When TiIrSi (Pnma) is calculated with DFT (r2SCAN), the bandgap calculated with spin–orbit coupling (SOC) is 0.00 eV.
We ran DFT (r2SCAN) on Y2Au4ZnGa3 (P-4m2) and found that its bandgap calculated with spin–orbit coupling (SOC) is 0.00 eV.